1. CdSe (F-43m), coherent twin boundary on (111), a rotation twin: r²SCAN normal displacement across the fault (positive for expansion) 0.002 Å, electron potential-energy step across the fault, towards the cation face 0.026 eV